formula	space group	system	method	remark	result
K4PtP2	R-3m	-	PET-OMat-S (machine-learned potential)	-	Hill-averaged shear modulus GH 7.73 GPa; modulus of elasticity (Hill average) 20.13 GPa; C11 29.54 GPa; C12 11.69 GPa; C13 8.97 GPa; C33 34.53 GPa
Ta8W	I4/mmm, no. 139	-	PET-MAD-S 1.6 (machine-learned potential)	-	Hill-averaged shear modulus GH 40.78 GPa; modulus of elasticity (Hill average) 111.8 GPa; C11 179.8 GPa; C12 126.4 GPa; C13 125.2 GPa; C33 182.2 GPa
BaKSb	P-62m, no. 189	-	PET-OMat-S (machine-learned potential)	-	Hill-averaged shear modulus GH 12.20 GPa; modulus of elasticity (Hill average) 30.80 GPa; C11 36.15 GPa; C12 15.32 GPa; C13 12.85 GPa; C33 40.24 GPa
As2Nb	C2/m, no. 12	started as C2	r²SCAN	-	Hill-averaged shear modulus GH 96.90 GPa; modulus of elasticity (Hill average) 234.6 GPa; relative total energy (C2/m phase taken as zero) 0.00 meV/atom; VRH Poisson's ratio 0.211; vL (polycrystal) 5.982 km s⁻¹; shear sound speed (polycrystalline) 3.622 km s⁻¹
Fe2SnZr	Fm-3m, no. 225	-	PET-OMat-S (machine-learned potential)	-	Hill-averaged shear modulus GH 96.79 GPa; modulus of elasticity (Hill average) 238.8 GPa; C11 283.4 GPa; C12 82.51 GPa; C44 94.43 GPa; VRH Poisson's ratio 0.234
AuS	P2_1/c, no. 14	-	r²SCAN+D3(BJ)	-	Hill-averaged shear modulus GH 21.88 GPa; modulus of elasticity (Hill average) 58.14 GPa; VRH Poisson's ratio 0.329; vL (polycrystal) 3.022 km s⁻¹; shear sound speed (polycrystalline) 1.527 km s⁻¹
Cr2Ni2AgAu3	Fmmm	-	HSE06	doubtful	Hill-averaged shear modulus GH 35.49 GPa; modulus of elasticity (Hill average) 96.40 GPa; VRH Poisson's ratio 0.358; vL (polycrystal) 3.666 km s⁻¹; shear sound speed (polycrystalline) 1.724 km s⁻¹; Debye temperature from elastic constants 229.3 K
FeCuAs2O6	R3	-	PET-OMat-S (machine-learned potential)	-	Hill-averaged shear modulus GH 26.04 GPa; modulus of elasticity (Hill average) 67.88 GPa; C11 131.4 GPa; C12 63.94 GPa; C13 18.61 GPa; C33 82.68 GPa
MgS4Sn3	R-3m, no. 166	on the lattice of MgPb3S4	r²SCAN	-	Hill-averaged shear modulus GH 24.97 GPa; modulus of elasticity (Hill average) 64.11 GPa; C11 76.39 GPa; C12 37.13 GPa; C13 32.76 GPa; C33 87.24 GPa
NbRu2Ti3	P4/mmm, no. 123	on the lattice of Ti3NbCo2	PET-OMat-S (machine-learned potential)	-	Hill-averaged shear modulus GH 87.09 GPa; modulus of elasticity (Hill average) 231.1 GPa; C11 381.6 GPa; C12 177.0 GPa; C13 153.3 GPa; C33 293.1 GPa
LiPt2Zr	P4/mmm, no. 123	on the lattice of LiNbPt2	MACE-MPA-0 (machine-learned potential)	-	Hill-averaged shear modulus GH 64.39 GPa; modulus of elasticity (Hill average) 171.3 GPa; C11 278.9 GPa; C12 105.8 GPa; C13 133.4 GPa; C33 214.6 GPa
Ge3TaTi2	Cmmm, no. 65	-	PET-MAD-S 1.6 (machine-learned potential)	-	Hill-averaged shear modulus GH 48.67 GPa; modulus of elasticity (Hill average) 129.8 GPa; VRH Poisson's ratio 0.334; vL (polycrystal) 4.798 km s⁻¹; shear sound speed (polycrystalline) 2.397 km s⁻¹; Debye temperature from elastic constants 316.7 K